## Na3AgCu4O8 (C2/m, No. 12)
r²SCAN+U, for its lowest face results
surface energy: 0.36 J/m²
work function: 5.38 eV

## Cu3SeS2 (Imm2, No. 44)
r²SCAN, for its lowest face results
surface energy: 0.51 J/m²
work function: 5.93 eV